DFT results

lithium barium tin sulfide (Li₂BaSnS₄) (space group I4̄2m) / r²SCAN+rVV10 / computed E_gap 2.89 eV; vs expt.: band gap 3.07 eV (tetragonal)
sodium lanthanum iodide (NaLa₃I₄) (space group P3̄m1) / PBEsol / computed E_gap 0.00 eV
Cs2TiH6 (space group R32) / r²SCAN / computed E_gap 3.17 eV
intermetallic TaPtAl (space group F4̄3m) / HSE06 / computed E_gap 1.20 eV
bismuth gallium oxide (BiGaO₃) (space group Pc) / r²SCAN / computed E_gap 2.91 eV
BaCN2 (space group R-3m) / HSE06 / computed E_gap 4.04 eV
silver cadmium titanium sulfide (Ag₂CdTiS₄) (space group I4̄) / HSE06 / computed E_gap 2.06 eV
Ga2Se3 (space group R3m) / DD-r²SCANH with spin-orbit coupling / computed E_gap 1.88 eV; vs expt.: Ga2Se3 (phase not stated): band gap 1.98 eV
Hf₂SeBr₅ (space group Cm) / rev-vdW-DF2 / computed E_gap 0.00 eV
LiAsTe₂ (space group C2/c) / HSE06 / computed E_gap 0.57 eV
SiCH₂Br₂ (space group Cc) / r²SCAN+rVV10 / computed E_gap 4.52 eV
lithium niobite (LiNbO₂) / HSE06 / computed E_gap 2.39 eV